Computed values

r²SCAN+rVV10 predicts that the (0001) surface of Tl2O [P63/mmc] has a surface energy of 0.19 J/m2.
r2SCAN predicts that the (10-12) surface of PtSn4 [P3121] has a surface energy of 0.45 J/m2.
r²SCAN+rVV10 predicts that the monoclinic Li-Rh-Pt-Al compound Li₉RhPt₆Al₂₀ (223) surface [C2/m, No. 12] has a surface energy of 1.30 J/m2.
r²SCAN+rVV10 gives the orthorhombic ordered BeTe₀.₅Se₀.₅ (110) surface [Cmmm, No. 65] a surface energy of 0.41 J/m2.